Calculations on antifluorite rubidium selenide in Fm-3m ((001) in-plane biaxial strain of -0.75%) with LDA (remark: doubtful) yield a hole eff. mass (directional harmonic avg.) of 2.210 mₑ. With GGA-PBEsol, we obtain for InAlNSb in P3m1 a B0 of 71 GPa.